Within r2SCAN+rVV10, 75 cat% Zr-doped t-HfO2 (P42/nmc) with dopants filling, one after another, neighboring cation layers normal to the polar-phase a axis (Zr24Hf8O64 cell at its equilibrium lattice parameters) (remark: not checked against measurements) is found to have a bulk modulus (Voigt–Reuss–Hill average) of 199 GPa and a Hill average of the shear modulus, μH of 75 GPa.
The band of the O-H stretch of weakly hydrogen-bonded OH bonded to Hf (one mode per cell) at the reacting site before the step (O)2HfCl2* + H2O → (O)2HfCl(OH)* + HCl (earlier: HfCl4 binds at O-H and loses Cl as HCl, then the grafted group loses Cl as HCl to another O-H) on hydroxylated m-HfO2(-111) (2.3 terminal OH and 2.3 μ-OH per nm²) (in-plane cell area of 1.3 nm²) was studied in r2SCAN+rVV10 (remark: not checked against measurements), where its surface-normal component of the infrared intensity per cell equals 20 km/mol.
Within RPBE on rescaled r2SCAN geometries, a freestanding 0.63-nm-thick (001)-oriented thin film of iridium monosilicide (Pnma, no. 62) (slab of 8 atomic layers cleaved to leave Si 0.89 Å above the underlying Ir plane on each face) is found to have a density of states at the Fermi level of 0.361 states/(eV atom).
Within DFT (r2SCAN), H interstitial in amorphous In-Ga-Zn-O (In:Ga:Zn = 1:1:4) (156-atom cell, configuration 4) (remark: a learned potential made the glass; not checked against measurements; the RPA puts such levels lower in energy) is found to have an E_CBM − ε(+1/-1) for the lowest-energy site at each q (hydride only at q = -1) of -0.66 eV and a (+1/-1) charge transition level below the conduction band minimum, between the most stable site of each charge state of -0.22 eV.
The coherent twin interface on the (111) plane in gallium(III) phosphide (F-43m, no. 216) (rotation twin, stretched 3% perpendicular to the twin plane, work against the corresponding constant stress counted) was studied in LDA on r2SCAN geometries (remark: not checked against measurements), where its fault energy per unit area equals 11.2 mJ/m².
Within rev-vdW-DF2, the ring-opening step cyclo[CCHCHCHCH]* -> CHCHCHCHC* on the Ru(0001) surface (remark: this method missed its lab check) is found to have a reaction barrier measured from the adsorbed reactant of 0.58 eV.
P42/nmc-phase ZrO2 whose cation sites are 6.25% Ba and whose O sites are 3.12% vacant, the vacancies compensating the dopant (in-plane lattice fixed to the polar phase's (111) plane at 0% biaxial strain, most stable orientation of this phase, one Zr30Ba2O62 special quasirandom structure) was studied in DFT (LDA) (remark: not checked against measurements; the tetragonal cell is distorted, and is tetragonal only on average), where its pseudocubic lattice parameter, shortest axis equals 5.070 Å, its pseudocubic lattice parameter bpc, with apc ≤ bpc ≤ cpc equals 5.097 Å and its long-axis lattice parameter of the pseudocubic cell equals 5.136 Å.
An O atom (bonded to 4 Zn; 3.30 Å from the defect) at an O vacancy holding one H (charge -1; as H on metal; the missing O was bonded to 4 Zn; nearest metals Zn at 1.8 Å, Zn at 1.9 Å, Zn at 2.1 Å, Zn at 2.7 Å and Zn at 3.1 Å) in amorphous indium zinc oxide with an atomic In:Zn ratio of 1:5 was studied in DFT (r2SCAN) (remark: such values missed their lab check; a learned potential made the glass; it may ionize in a larger cell; metals trap two of the electrons, and in HSE06 such forms are almost never as stable as charge +1), where its ¹⁷O quadrupolar coupling constant C_Q equals 1.82 MHz and its EFG asymmetry parameter η equals 0.86.
Within DFT (r2SCAN), an O atom (bonded to 1 In, 1 Ga and 1 Zn at 1.80 to 2.11 Å) (the lower in coupling of 2 such) in amorphous In-Ga-Zn oxide (In:Ga:Zn = 3:2:1) (defect-free, quenched sample 2) (remark: such values missed their lab check; a learned potential made the glass) is found to have a ¹⁷O quadrupolar coupling constant C_Q of -3.60 MHz and an EFG asymmetry parameter η of 0.57.
A pair made of a B-on-Si substitution and an As-on-Si substitution in alpha-quartz silicon dioxide (P3_221, no. 154) (charge 0, atom: As with 4 O at 1.64 to 1.71 Å, part of the defect) was studied in DFT (r2SCAN), where its As Bader charge q (ground state) equals 2.78 e.
Within hybrid DFT (HSE06), interstitial Al in C (Fd-3m) (in the lowest form on its migration path) (remark: the same calculation in r2SCAN missed its lab check) is found to have an isotropic elastic dipole in charge state +3 with the Fermi level at the VBM (positive for lattice expansion) of 41.5 eV.
the gas-phase DEA channel Ge(SiH3)3 + e⁻ → Ge(SiH3)2⁻ + SiH3 was studied in CCSD(T)//ωB97X-D3(BJ) (remark: not checked against measurements), where its thermochemical reaction threshold ΔE(0 K) equals 0.38 eV.
Within DFT-PBEsol, polar orthorhombic (Pca21) HfO2 with Ti on 3.12% of the cation sites (stress-free, one quasi-random Hf31TiO64 cell, uniform polarization reversal through the tetragonal structure) (remark: the same calculation in r2SCAN+rVV10 missed its lab check; real films switch at far lower fields) is found to have a theoretical intrinsic coercivity from the steepest slope of the polarization-reversal path, forward of 16.9 MV/cm and an intrinsic switching field from the maximum slope of the energy path, backward of 17.2 MV/cm.
Within DD-r2SCAN, a pair made of a vacancy and substitutional Sb in germanium (total magnetization (μB): 2 for q = -1, 1 for q = -2) (remark: the spin is unsure; depends on the cell's size) is found to have a generalised configuration coordinate offset ΔQ between the -1 and -2 charge states of 1.72 amu^½ Å and a largest atomic displacement between the -1 and -2 charge states of 0.08 Å.
Within LC-ωPBE-D3(BJ)/SMD//B3LYP-D4, Ge(OH)3–SiH3 + H2O (aqueous Ge–Si cleavage, SiGe cluster model) (associative mechanism, in pure water, 3 extra water molecules treated explicitly) (remark: this method missed its lab check; the change with temperature is unreliable; ωB97M-V's barriers for Ge and SiGe are far above those from measured etch rates) is found to have a log10 of the Eyring rate constant per bond (s⁻¹) in pure water at 80 °C of -15.4 and a log10 of the Eyring rate constant per bond (s⁻¹) in pure water at 160 °C of -11.8.
a polar o-phase (Pca21) Hf0.5Zr0.5O2 (001) film with 6 layers of metal ions and vacuum on both sides (polar c axis, alternating Hf and Zr planes, 1 NH3 adsorbed on each surface per 26 Å² cell, surfaces labeled by the as-cut polarization) was studied in r2SCAN+rVV10 (remark: not checked against measurements), where its relative energy of the parent bulk polymorph, referenced to bulk monoclinic P21/c equals 39.3 meV per cation.
the reaction Ru(EtCp)2(g) + [Al(CH3)2Cl]2(g) → RuAl(s) + Al(CH3)Cl2(g) + 2.12 cyclo[C(CHCH3)CHCHCHCH](g) + 7/10 H2(g) + 2.16 CH4(g) was studied in RPBE//rev-vdW-DF2 (remark: this method missed its lab check, putting depositions too far uphill), where its electronic reaction energy ΔEr equals 0.90 eV, its free energy change of the reaction at 200 °C, 1 bar of each gas equals -2.16 eV, its free energy change of the reaction at 300 °C, 1 bar of each gas equals -2.73 eV and its free energy change of the reaction at 400 °C, 1 bar of each gas equals -3.29 eV.
the gas-phase dissociation Sn(iPr)(NMe2)3⁺ → Sn(iPr)(NMe2)2⁺ + NMe2 was studied in ωB97M-V//ωB97X-D3(BJ) (remark: not checked against measurements), where its energy of dissociation at 0 K equals 1.57 eV.
3C-SiC (F-43m) at a substitutional In doping level of 7.6×10²⁰/cm³ (1.56% of C sites) (periodic charge-neutral doping, pristine r2SCAN lattice constants, SOC not included) was studied in DFT (r2SCAN) (remark: not checked against measurements), where its cell volume times rms matrix element of the dopant potential between valence states separated by 0.62 Å⁻¹ and lying 0.14 eV from the band edge equals 24 eV Å³.
Within ωB97M-V/SMD//B3LYP-D4, the reaction of H3PO4 with Si(CH3)(NH2)2–NHSiH3 (model compound for SiCN) that cleaves the Si–N linkage in aqueous solution (1 M etchant, 3 more waters treated explicitly, associative channel) (remark: this method missed its lab check; probably overstates the barrier, as another protonated group would leave first; ωB97M-V's Si-N barriers are far below those from measured etch rates) is found to have an electronic part (gas phase) of the Gibbs activation barrier at 25 °C of 162.8 kJ mol⁻¹, an implicit-solvent correction to the activation free energy at 25 °C of -97.5 kJ mol⁻¹, a zero-point energy contribution to the Gibbs free energy of activation at 25 °C of -6.5 kJ mol⁻¹, a thermal enthalpy component of the free energy barrier at 25 °C of -4.8 kJ mol⁻¹ and an entropic contribution (−TΔS‡) to the Gibbs free energy of activation at 25 °C of 8.6 kJ mol⁻¹.
SiH3Cl* → SiH2Cl* + H* on Mo(110) was studied in rev-vdW-DF2 (remark: not checked against measurements), where its reaction energy with each species adsorbed separately equals -0.40 eV.
Within PBE0-D3(BJ)//ωB97X-D3(BJ), the gas-phase dissociative ionization e⁻ + TeMeCl → TeMe + Cl⁺ + 2 e⁻ (remark: not checked against measurements) is found to have a thermochemical reaction threshold ΔE(0 K) of 15.62 eV.
A Mg-on-Al substitution in sapphire (aluminum oxide) (charge state -1) was studied in hybrid DFT (HSE06), where its Mg-O bond length (3 nearest O atoms) equals 1.94 Å, its k_stretch(Mg–O) for the 3 nearest O atoms equals 6.8 eV/Å², its distance from Mg to each of its 4th through 6th closest O neighbors equals 2.08 Å and its bond-stretching force constant k between Mg and its 4th through 6th closest O atoms equals 1.7 eV/Å².
Within r2SCAN on PBEsol geometries, randomly distributed Pt vacancies in PtAl (P2_13, no. 198) (c = 6.2/100 per lattice site, or 12% relative to Pt sites only) is found to have a density of states at the Fermi level of 0.22 states/(eV atom).